{"compound": "1T-HfTe2", "space_group": "P-3m1, no. 164", "system": "substitutional Ni impurity at the Hf site, substitution level 1/9", "method": "HSE06", "density of states N(E) averaged over approximately E_F ± 0.4 eV [states/eV per atom]": 0.218}
{"compound": "D019 WIr3", "system": "substitutional As impurity at the W site, substitution level 1/6", "method": "MS1", "density of states N(E) averaged over approximately E_F ± 0.4 eV [states/eV per atom]": 0.534}
{"compound": "trigonal Ni6BSi2", "space_group": "P31m, no. 157", "system": "substitutional Ge impurity at the Si site, substitution level 1/6", "method": "r2SCAN", "density of states N(E) averaged over approximately E_F ± 0.4 eV [states/eV per atom]": 0.466}
{"compound": "orthorhombic Y2SbO2", "space_group": "Fmmm, no. 69", "method": "MS0", "density of states N(E) averaged over approximately E_F ± 0.4 eV [states/eV per atom]": 0.143}
{"compound": "monoclinic TiSiGe", "space_group": "P2/c, no. 13", "method": "r2SCAN", "density of states N(E) averaged over approximately E_F ± 0.4 eV [states/eV per atom]": 0.349}
{"compound": "monoclinic zirconium titanium tungsten carbide (ZrTi2WC4)", "space_group": "C2/m, no. 12", "method": "HSE06", "density of states N(E) averaged over approximately E_F ± 0.4 eV [states/eV per atom]": 0.243}
{"compound": "La2Cu4GeSbP2", "space_group": "I212121", "method": "LDA", "density of states N(E) averaged over approximately E_F ± 0.4 eV [states/eV per atom]": 0.222}
{"compound": "YRu4P2", "space_group": "P42/mnm", "method": "LDA", "density of states N(E) averaged over approximately E_F ± 0.4 eV [states/eV per atom]": 0.772}
{"compound": "orthorhombic hafnium nickel phosphide (HfNiP)", "space_group": "Pnma, no. 62", "method": "N12", "density of states N(E) averaged over approximately E_F ± 0.4 eV [states/eV per atom]": 0.494}
{"compound": "tetragonal rubidium platinum oxide (Rb3PtO4)", "space_group": "I4/mmm, no. 139", "system": "neutral Rb monovacancy (8-fold site), 32 atoms per supercell", "method": "r2SCAN", "density of states N(E) averaged over approximately E_F ± 0.4 eV [states/eV per atom]": 0.978}
{"compound": "tetragonal Fe-Pt-Pd-Ni compound Fe2Pt2PdNi3", "space_group": "P4mm, no. 99", "system": "neutral Ni monovacancy (next to 4 Fe, 4 Ni and 4 Pt), 32 atoms per supercell", "method": "PBEsol", "density of states N(E) averaged over approximately E_F ± 0.4 eV [states/eV per atom]": 0.971, "spin polarization around the Fermi energy [%]": -54.56, "net spin magnetization integrated over the cell [μ_B]": 35.87, "maximum local spin moment [μ_B]": 3.135}
{"compound": "monoclinic Ca-Ag-Pd-Al compound Ca6Ag5PdAl9", "space_group": "Cm, no. 8", "system": "near configuration", "method": "HSE06", "density of states N(E) averaged over approximately E_F ± 0.4 eV [states/eV per atom]": 0.360}
{"compound": "MoSi2-type Au2Al", "system": "substitutional Pb impurity at the Al site, substitution level 1/9", "method": "OFR2", "density of states N(E) averaged over approximately E_F ± 0.4 eV [states/eV per atom]": 0.284}
{"compound": "Ti4Rh3", "space_group": "R-3", "system": "neutral Ti-on-Rh antisite, 28-atom cell", "method": "TM", "density of states N(E) averaged over approximately E_F ± 0.4 eV [states/eV per atom]": 1.024}
{"compound": "trigonal Ru-Ga-Al compound RuGa2Al6", "space_group": "P31m, no. 157", "system": "neutral Ga monovacancy, 27 atoms per supercell", "method": "HSE06", "density of states N(E) averaged over approximately E_F ± 0.4 eV [states/eV per atom]": 0.270}
{"compound": "hexagonal Sc-Pd-Ga compound Sc2PdGa3", "space_group": "P63/mmc, no. 194", "system": "neutral H interstitial, 36 atoms per supercell", "method": "PBEsol", "density of states N(E) averaged over approximately E_F ± 0.4 eV [states/eV per atom]": 0.744}
{"compound": "TiS", "space_group": "P-6m2", "system": "I substituting for S, 1 in 27", "method": "r2SCAN+SOC", "density of states N(E) averaged over approximately E_F ± 0.4 eV [states/eV per atom]": 0.302}
{"compound": "orthorhombic Ca-Mn-Al compound CaMn4Al8", "space_group": "Immm, no. 71", "system": "neutral Ca antisite on the Al site (12-fold site), 26 atoms per supercell", "method": "r2SCAN", "density of states N(E) averaged over approximately E_F ± 0.4 eV [states/eV per atom]": 0.538, "spin polarization around the Fermi energy [%]": -27.73, "net spin magnetization integrated over the cell [μ_B]": 19.98, "maximum local spin moment [μ_B]": 2.788}
{"compound": "Pt2AgSn4", "space_group": "R-3m", "method": "r2SCAN", "density of states N(E) averaged over approximately E_F ± 0.4 eV [states/eV per atom]": 0.344}
{"compound": "trigonal scandium tin oxide (Sc6Sn2O)", "space_group": "P-3m1, no. 164", "system": "neutral H interstitial, 27 atoms per supercell", "method": "HSE06", "density of states N(E) averaged over approximately E_F ± 0.4 eV [states/eV per atom]": 0.779}
{"compound": "orthorhombic Cu2CdGeSe2Te2", "space_group": "Fmm2, no. 42", "method": "r2SCAN+SOC", "density of states N(E) averaged over approximately E_F ± 0.4 eV [states/eV per atom]": 0.089}
{"compound": "tetragonal Ca-Rh-Pd compound Ca4RhPd3", "space_group": "P4/mmm, no. 123", "system": "neutral Pd monovacancy (site 1 of 3), 32 atoms per supercell", "method": "r2SCAN", "density of states N(E) averaged over approximately E_F ± 0.4 eV [states/eV per atom]": 0.356}
{"compound": "Y5Ir2", "space_group": "C2/c", "method": "LDA", "density of states N(E) averaged over approximately E_F ± 0.4 eV [states/eV per atom]": 1.004}
{"compound": "4Hb-TaSe2", "system": "substitutional Te impurity at the Se site (site 1 of 2), substitution level 1/24", "method": "r2SCAN", "density of states N(E) averaged over approximately E_F ± 0.4 eV [states/eV per atom]": 0.529}
{"compound": "trigonal Ti-Nb-Mo compound TiNb2Mo6", "space_group": "P-31m, no. 162", "method": "r2SCAN+rVV10", "density of states N(E) averaged over approximately E_F ± 0.4 eV [states/eV per atom]": 0.681}
{"compound": "Mn4Rh8Al3Si", "space_group": "Pm-3m", "method": "PBEsol", "density of states N(E) averaged over approximately E_F ± 0.4 eV [states/eV per atom]": 0.457, "spin polarization around the Fermi energy [%]": 75.76, "maximum local spin moment [μ_B]": 3.555, "magnetocrystalline anisotropy energy (positive for an easy axis) [meV atom⁻¹]": 0.000, "magnetocrystalline anisotropy energy per unit volume (positive values favor an easy axis) [MJ/m³]": 0.000, "orbital magnetic moment μ_L of the most magnetic species [μ_B]": 0.024}
{"compound": "tetragonal Mg-Pd-Zn-Ga compound MgPd4Zn2Ga", "space_group": "P4/mmm, no. 123", "system": "neutral Ga antisite on the Zn site (next to 4 Mg and 8 Pd), 32 atoms per supercell", "method": "HSEsol", "density of states N(E) averaged over approximately E_F ± 0.4 eV [states/eV per atom]": 0.254}
{"compound": "C15 TiCo2", "space_group": "Fd-3m, no. 227", "system": "substitutional Ge impurity at the Ti site, substitution level 1/8", "method": "MS-PBEl", "density of states N(E) averaged over approximately E_F ± 0.4 eV [states/eV per atom]": 0.865, "spin polarization around the Fermi energy [%]": -20.02, "net spin magnetization integrated over the cell [μ_B]": 15.13, "maximum local spin moment [μ_B]": 1.233}
{"compound": "tetragonal In2SbSe", "space_group": "P4/mmm, no. 123", "system": "substitutional Bi impurity at the In site (next to 2 Sb and 4 Se), substitution level 1/16", "method": "PBEsol", "density of states N(E) averaged over approximately E_F ± 0.4 eV [states/eV per atom]": 0.336}
{"compound": "Zr5Cu2Al", "space_group": "C2/m", "method": "PBEsol", "remark": "doubtful: it relaxed to a cell whose proportions differ from the given one's by over 8%", "density of states N(E) averaged over approximately E_F ± 0.4 eV [states/eV per atom]": 0.847}
{"compound": "monoclinic hafnium titanium telluride (HfTiTe4)", "space_group": "P2/m, no. 10", "system": "substitutional Bi impurity at the Hf site, substitution level 1/4", "method": "r2SCAN+SOC", "density of states N(E) averaged over approximately E_F ± 0.4 eV [states/eV per atom]": 0.286}
{"compound": "Mn4CoNi3", "space_group": "Fmm2", "method": "HSE06", "remark": "not the ground state; doubtful", "density of states N(E) averaged over approximately E_F ± 0.4 eV [states/eV per atom]": 0.693}